{"compound": "pristine GaAs(110) surface with −1.5% strain applied in the surface plane", "system": "reaction Ga(CH3)3(g) → Ga(CH3)2* + CH3* (dissociative adsorption; Ga(CH3)2 goes to the As atom and CH3 to the Ga atom) at two bonded surface atoms (bare Ga and bare As), cell cross-section 1.31 nm² parallel to the surface", "method": "r²SCAN+rVV10", "r(Ga-As), bond formed, in the product geometry [Å]": 2.43, "r(C-Ga), bond formed, in the product geometry [Å]": 1.97}